Q: What does r²SCAN+rVV10 give for initially bare CoSi2(111), ending in a Si-Co-Si trilayer, after adsorbing 12.8 Br per nm² (1.10 nm² cell) (remark: a rebuilt layer, which a real surface needn't reach; from a provisional projection)?
A: The mean ICOHP in the starting surface of the cobalt–silicon back bonds that remain intact, surface Co subsequently bonded to 1 added Br is -1.99 eV and the average Co-Si back-bond ICOHP after surface modification (unbroken bonds, surface Co with 1 added Br) is -1.91 eV.